Computed values

When TaW (space group Cmmm) is calculated with PBE+SOC, the calculated band gap is 0.00 eV.

We ran PET-OMAD-S (machine-learned potential) on InGaBiI (space group P63mc) and found that its formation energy from the elements is -0.08 eV per atom.

We ran r2SCAN on HfZrTi2Si8 (space group Amm2) ((001)-plane biaxial strain: -2%) and found that its atomic volume is 15.0 A^3/atom.

When LiLaHfZrO6 (space group I-4) is calculated with HSE06@PBE, the calculated lowest direct bandgap is 5.772 eV.

When TiMo2NbS8 (space group P3m1) is calculated with PBE+D3(BJ), the atomic volume is 17.8 A^3/atom.

We ran WC on BaNiSTe (space group Pmm2) and found that its electronic density of states near the Fermi level (within about 0.2 eV) is 0.631 states/eV per atom.

When W2Mo2S3Se5 (space group P3m1) is calculated with PBE+D3(BJ), the direction-averaged hole mass m_h (harmonic mean) is 0.933 m₀.

We ran PET-MAD-S 1.6 (machine-learned potential) on Rb5NaSe3 (space group P-62m) and found that its atomic volume is 40.7 A^3/atom.